ωB97X-D3(BJ) run on gas-phase Zr(CH₃)Cl₃ + Al(CH₃)₃ ligand-exchange product complex before dissociation into Zr(CH₃)₂Cl₂ and Al(CH₃)₂Cl, singlet state finished: Zr-Cl distance (bond that the reaction breaks) = 2.64 Å, Zr-Cl Mayer bond order (bond that the reaction breaks) = 0.49, Al-C distance (bond that the reaction breaks) = 2.03 Å, Al-C Mayer bond order (bond that the reaction breaks) = 0.78, Zr-C distance (bond that the reaction forms) = 2.56 Å, Zr-C Mayer bond order (bond that the reaction forms) = 0.40
ωB97X-D3(BJ) run on exchange reaction ZrF₄(g) + BCl₃(g) → ZrClF₃(g) + BCl₂F(g) finished: Zr-Cl distance (new bond in the first product) = 2.34 Å, Zr-Cl Mayer bond order (new bond in the first product) = 1.04, Hirshfeld charge on the Zr in the first product = 0.96 e, B-F distance (new bond in the second product) = 1.32 Å, B-F Mayer bond order (new bond in the second product) = 1.27, Hirshfeld charge on the B in the second product = 0.25 e
ωB97X-D3(BJ) run on intermediate in the gas-phase exchange of ligands between ZrCl₄ and BBr₃ to give ZrBrCl₃ and BBr₂Cl, singlet, with both the reactant and the product bonds finished: Zr-Cl distance (bond that the reaction breaks) = 2.70 Å, Zr-Cl Mayer bond order (bond that the reaction breaks) = 0.43, B-Br distance (bond that the reaction breaks) = 2.05 Å, B-Br Mayer bond order (bond that the reaction breaks) = 0.92, Zr-Br distance (bond that the reaction forms) = 2.80 Å, Zr-Br Mayer bond order (bond that the reaction forms) = 0.48